When the reactant complex of the gas-phase reaction Hf(CH3O)3Cp + Si(O)(OSiH3)2 → Hf(OSi(OCH3)(OSiH3)2)(CH3O)2Cp (singlet; second reactant: a molecular model of a silanone, which is an Si=O; surface modeled: silica) is calculated with ωB97X-D3(BJ), the relative entropy at 298 K and 1 bar (vs. separated reactants) is -230.0 J/(mol K), the length of the additional Hf-O bond between the two reactants is 2.27 angstrom, the bond order (Mayer) of the additional Hf···O bonding interaction between the reactants is 0.33 and the sum of Hirshfeld charges on the atoms of the first reactant is 0.35 e.

When interstitial C in zinc-blende SiGe (F-43m) (an ordered alloy, net spin 1 μB at charge +1 and 0 μB at charge 0) is calculated with DD-r²SCAN (remark: such values missed their lab check), the emission bandwidth at 0 K for electron capture by a center of charge +1 is 0.13 eV and the 0 K emission peak width (FWHM) for capture of a VBM hole by the 0 charge state is 0.12 eV.

When a Hf atom (in Cl3Hf; bonded to 3 Cl, and to 2 O of the surface) of the adsorbed product of the step O-H* + HfCl4 → O-HfCl3* + HCl on amorphous HfO2 with 6.7 OH per nm² (coverage 0.84 per nm²) is calculated with r²SCAN on r²SCAN+rVV10 geometries (remark: one small patch, and a learned potential made the glass; the product may have lower forms), the ground-state Bader charge of Hf is 2.45 e, the final-state Bader charge of Hf, including the core-hole charge is 2.52 e and the extra electrons in the adsorbate's Bader volumes with the core hole relative to the ground state (overestimate of charge transfer) is 0.40.

We ran hybrid DFT (HSE06) on an N atom (bonded to 3 Si at 1.70 to 1.79 Å; 3.3 Å from the defect's centre; 3.7 Å into the amorphous Si3N4 from the interface) at an N vacancy (charge 0; spin moment 1 μB; 5.8 Å into the amorphous Si3N4 from the interface) in a stack of SiO2/Si3N4 (remark: one small model of the interface; atoms move off their sites) and found that its q_N (IAO, ground state) is -1.13 e.

We ran LAK on r²SCAN geometries on an O atom (bonded to 1 In and 2 Ga; 2.89 Å from the defect) at interstitial H (charge -1; as a hydroxyl; nearest metals Ga at 2.5 Å, Zn at 2.7 Å, In at 3.0 Å, In at 3.2 Å and Zn at 3.6 Å) in a-InGaZnO4 (remark: such values missed their lab check; a learned potential made the glass; metals trap two of the electrons, and in HSE06 such forms are almost never as stable as charge +1; includes a lasting rearrangement of the glass) and found that its ¹⁷O quadrupole coupling constant (C_Q) is 4.63 MHz.

When the band of the rock of CH3 bonded to N (mixed with the rock of CH3 bonded to C; rock of CH2 bonded to C and N; the lower in wavenumber of 2 such; 7 modes per cell) at the reacting site after the step Hf(NEtMe)4 → Hf(NEtMe)3* + NEtMe* on bare α-quartz SiO2(0001), closed by siloxane bridges (1.4 nm² per periodic cell) is calculated with r²SCAN+rVV10 (remark: not checked against measurements; the product may have lower forms), the absolute IR intensity A per cell (E-field perpendicular to the surface) is 7.6 km/mol.

We ran rev-vdW-DF2 on CH2OH* → CH2* + OH* on Ir(211) (remark: this method missed its lab check) and found that its reaction barrier measured from the adsorbed reactant is 0.53 eV.

When polar orthorhombic (Pca21) Hf0.5Zr0.5O2 with La on 6.25% of the cation sites and compensating vacancies on 1.56% of the O sites ((001) layer under equibiaxial strain of 0%, one Hf15Zr15La2O63 special quasi-random cell, domain-wall-free polarization reversal through the tetragonal phase) is calculated with r²SCAN+rVV10 (remark: the tetragonal structure is distorted), the cell volume per cation at the saddle point is 34.27 Å^3 and the calculated bandgap (at the transition state) is 4.0 eV.

We ran RPBE-D3//r²SCAN+rVV10 on W(CO)6 adsorbed on Si(100)-(2×1), with one H on each dimer atom (coverage 0.85 per nm², intact) (remark: not checked against measurements) and found that its adsorption energy E_ads (negative = exothermic) is -0.41 eV.

When the gas-phase reaction HCl + Si(NH2)3 → H + SiCl(NH2)3 (second reactant: a molecular model of a K centre, which is a threefold Si with an unpaired electron; surface modeled: silicon nitride) is calculated with r²SCAN-D4//ωB97X-D3(BJ) (remark: not checked against measurements), the enthalpy change of the reaction at 298 K is -61.2 kJ mol⁻¹.

When an In atom (with a share of the trapped electrons; neighbours O at 2.11, 2.16, 2.16, 2.25 and 2.27 Å; nearest metal In at 2.82 Å; 3.74 Å from the defect) at an O vacancy holding one H (charge -1; as H on metal; the missing O was bonded to 1 In and 3 Zn; nearest metals Zn at 1.8 Å, Zn at 2.1 Å, In at 2.2 Å, Zn at 2.4 Å and Zn at 3.3 Å) in non-crystalline In-Zn oxide of metal composition In:Zn = 1:1 is calculated with DFT (r2SCAN) (remark: not checked against measurements; a learned potential made the glass; it may ionize in a larger cell; metals trap two of the electrons, and in HSE06 such forms are almost never as stable as charge +1; without the cell's charged background, about 0.2 eV higher per unit of positive charge; with the core hole its sign may differ), the initial-state In 1s binding energy relative to the average for indium in the defect-free film is -0.08 eV and the initial-state contribution to the In 1s binding energy shift, referenced to the same atom with no defect present is 0.30 eV.

When the reaction Al(N(CH3)2)3* + ScCl3* → Al(N(CH3)2)3Cl* + ScCl2* on Al/Sc-terminated Al3Sc(111) is calculated with rev-vdW-DF2 (remark: this method puts whole depositions too far uphill), the reaction energy with each species adsorbed separately is 0.64 eV.

When SrHfO3 (perovskite, 8 f.u.) with La-for-Sr substitution (×2) and Sr vacancy (×1) (unstressed, most stable arrangement identified, Pm space group, pseudo-cubic notation with a ≤ b ≤ c) is calculated with DFT-PBEsol (remark: the same calculation in PBEsol on the r2SCAN+rVV10 structure missed its lab check), the a-axis high-frequency permittivity ε∞ is 4.50, the high-frequency relative permittivity ε∞ in the b direction is 4.48 and the electronic (ion-clamped) permittivity along c is 4.51.

We ran DFT (r2SCAN) on the C_Si-Hf_Si complex in β-silicon nitride (charge 0, C1 but nearly Cs symmetry, local vibrational mode: the 2nd highest of 2) (remark: may lie within the host's longitudinal optical band) and found that its vibrational frequency in the harmonic approximation is 1181 cm⁻¹ and its ω_harm (¹²C → ¹³C at the defect's C) is 1158 cm⁻¹.

When Al(N(CH3)2)(CH3)2 adsorbed on Mo(110) is calculated with RPBE//rev-vdW-DF2 (remark: the same calculation in rev-vdW-DF2 missed its lab check on binding energies; some starts fell apart, so it may be short-lived), the harmonic ΔG_ads at 200 °C, 10 Pa is 0.59 eV, the harmonic ΔG_ads at 300 °C, 10 Pa is 0.90 eV and the harmonic ΔG_ads at 400 °C, 10 Pa is 1.20 eV.

We ran rev-vdW-DF2 on the band of the bend of SiH bonded to two Ge (mixed with the bend of H bonded to two Si; the lower in wavenumber of 2 such; one mode per cell) at the reacting site after the step Cl* + H* → HCl(g) (with both atoms from the first of two neighbouring top atoms that aren't dimerised (SiH-Cl and SiH-H); each site atom also has an outer H) on otherwise H-covered Ge(001)-2×1, with its top layer of Si (2.6 nm² per periodic cell) (remark: the product may have lower forms) and found that its vibrational frequency in the harmonic approximation is 361 cm⁻¹.